HfZrO4 (space group Pc, no. 7), O interstitial (O_i), polar orthorhombic phase, Hf and Zr in alternate (001) planes, charge 0, on the O site with 2 Zr at 2.04 to 2.16 Å and 1 Hf at 2.13 Å, atom: O with 1 O at 1.46 Å, 2 Hf at 2.09 to 2.74 Å and 2 Zr at 2.17 to 2.84 Å, part of the defect
functional: r2SCAN
net Bader charge on O in the ground state: -0.70 e

bare Ru(0001), N atom (bonded to 2 C and Hf) of intact adsorbed Hf(NEtMe)4, coverage 0.63 per nm²
functional: r2SCAN ΔSCF on r2SCAN+rVV10 geometries
remark: not checked against measurements
initial-state part of the N 1s shift (relative to N bonded to 2 C and Hf in gaseous Hf(NEtMe)4, after adding the adsorbate-free surface's work function): 1.75 eV

RP-structured Sr4Ti3O10, (001) film at -0.5% biaxial strain, space group Cmce, the ideal Ruddlesden-Popper cell's axes a ≤ b
functional: PBEsol
remark: the same calculation in PBEsol on the r2SCAN+rVV10 structure missed its lab check
aa component of the electronic dielectric tensor: 5.76
high-frequency dielectric constant along b: 5.76
c-axis electronic dielectric constant: 5.50

an adlayer of N(CH3)2 on Si-terminated tetragonal WSi2(112), 1.24 nm² cell
functional: rev-vdW-DF2
remark: not checked against measurements; the surface itself rearranges; a forced packing, past saturation
average formation energy per adsorbate at a coverage of 7.2 nm⁻², relative to gas-phase CH4, NH3 and H2: 1.89 eV

HCN adsorbed on Hf/N-terminated HfN(100)
functional: rev-vdW-DF2
remark: this method missed its lab check on binding energies; the program warned about an electronic state
harmonic-oscillator adsorption free energy at 10 Pa, 200 °C: -0.60 eV
harmonic-oscillator adsorption free energy at 10 Pa, 300 °C: -0.35 eV
harmonic-oscillator adsorption free energy at 10 Pa, 400 °C: -0.10 eV

gaseous MoCl3, 10 Pa in N2 diluent (100 Pa)
functional: unimolecular rate theory on ωB97M(2)//PBE0-D3(BJ)
remark: the same calculation in ωB97M-V missed its lab check on main-group rates
log10 of the upper limit to the total single-step unimolecular decomposition rate in s⁻¹ at 100 °C: -39.6
log10 of the upper limit to the total single-step unimolecular decomposition rate in s⁻¹ at 200 °C: -28.6
log10 of the upper limit to the total single-step unimolecular decomposition rate in s⁻¹ at 300 °C: -21.5
log10 of the upper limit to the total single-step unimolecular decomposition rate in s⁻¹ at 400 °C: -16.5

O-covered Al(110) at a coverage of 6.7 O atoms/nm², starting from the clean surface, A = 0.90 nm² per surface cell
functional: r2SCAN+rVV10
remark: a rebuilt layer, which a real surface needn't reach; from a provisional projection
initial (pre-modification) average ICOHP of the surviving Al–Al back bonds of a lifted surface Al that gains 4 O from the added atoms: -2.28 eV
ICOHP averaged over the remaining back bonds to Al after the modification step, for a lifted surface Al bonded to 4 of the added O atoms: -0.81 eV

polar orthorhombic ZrO2 (space group Pca2_1) with 3.12% of the cations replaced by Ca and 6.25% by Ta, stress-free, Zr29Ta2CaO64 SQS supercell, one configuration
functional: r2SCAN
mean static dielectric constant at fixed strain: 26.2
static dielectric constant for E ∥ a (long axis), clamped cell: 22.3
static dielectric tensor component ε_22 at constant strain: 28.8
polar-axis (c) static dielectric constant, strain-clamped: 27.6

m-HfO2(010) with TiN(001) top and bottom electrodes and 3.7 additional O atoms per nm², O atom (bonded to 1 Al at 1.84 Å and 2 Hf at 2.02 to 2.15 Å; bonded to the added Al; 4.1 Å into the monoclinic HfO2(010) from the electrode's outer plane) at Al on Hf's site (3.3 Å into the monoclinic HfO2(010) from the electrode's outer plane) in a stack
functional: r2SCAN
remark: one small model of the interface
ground-state net Bader charge on the oxygen atom: -1.44 e
core-hole-induced increase in on-site electron occupation for bands within about 1 eV of E_F: 0.00

initially bare Si0.5Ge0.5(100), with buckled dimers (p(2×2)), after adsorbing 0.8 HCl per nm², A = 1.23 nm² per surface cell
functional: r2SCAN+rVV10
remark: from a provisional projection; one random arrangement of the alloy
mean ICOHP of the intact Ge–Si back bonds before modification, for surface Ge bonded to 1 H of the added atoms: -4.84 eV
final-state average ICOHP of the unbroken back bonds to Si of surface Ge atoms having 1 added H neighbors: -5.14 eV

amorphous InGaZnO4 of low density (5.53 g/cm³), O atom (bonded to 1 In and 2 Ga; 3.32 Å from the defect) at interstitial H (charge +1; as a hydroxyl; nearest metals Ga at 2.3 Å, In at 2.8 Å, In at 2.9 Å, In at 3.2 Å and In at 3.3 Å)
functional: r2SCAN
remark: such values missed their lab check; a learned potential made the glass
electric quadrupole coupling constant C_Q of the O-17 nucleus: 4.63 MHz
asymmetry parameter η of the electric field gradient tensor: 0.44

free-standing wz-ZnO(10-10) (bulk space group P6_3mc, thickness of 6 cation layers), 2×1 lateral supercell (A = 34 Å²), top and bottom surfaces each carrying 1 NH3
functional: r2SCAN+rVV10
remark: not checked against measurements; sensitive to the arrangement of H
relative change in interlayer spacing from the bulk value for cation layers 1 and 2 (layer 1 at the face with the higher vacuum level): -2.2 %
relative change in interlayer spacing from the bulk value for cation layers 2 and 3 (layer 1 at the face with the higher vacuum level): -0.3 %
relative change in interlayer spacing from the bulk value for cation layers 3 and 4 (layer 1 at the face with the higher vacuum level): -0.1 %
relative change in interlayer spacing from the bulk value for cation layers 4 and 5 (layer 1 at the face with the higher vacuum level): -0.3 %
relative change in interlayer spacing from the bulk value for cation layers 5 and 6 (layer 1 at the face with the higher vacuum level): -2.2 %

reaction CaBr⁻(g) → Ca(g) + Br⁻(g)
functional: ωB97M-V//ωB97X-D3(BJ)
remark: not checked against measurements
0 K dissociation energy: 1.43 eV

CaPd5 (space group P6/mmm, no. 191), (10-10)-oriented single crystal, current in the (10-10) plane at 90° to [0001], completely diffuse boundary scattering at the surfaces
functional: r2SCAN + a Boltzmann size-effect model
remark: not checked against measurements; its bulk resistivity comes from a calculation that missed its lab check
thin-film resistivity at 295 K and 5 nm thickness: 35.3 μΩ cm
thin-film resistivity at 295 K and 10 nm thickness: 28.8 μΩ cm
thin-film resistivity at 295 K and 20 nm thickness: 25.2 μΩ cm

parallel-plate capacitor of wurtzite-type Al0.86Sc0.14N(0001) with both Cu(111) plates grounded, single-domain film of 8 cation layers, minority cations ordered in zigzag chains, sharp interfaces, fcc Cu electrodes strained to the film lattice
functional: r2SCAN+rVV10
remark: not checked against measurements
through-thickness electric field in the film (positive along P, negative against it): -0.6 MV/cm

metathesis reaction MoF6 + SiH2Cl2 → MoClF5 + SiH2ClF in the gas phase
functional: r2SCAN-D4//ωB97X-D3(BJ)
remark: not checked against measurements
ΔH of reaction at 298 K: -16.4 kJ/mol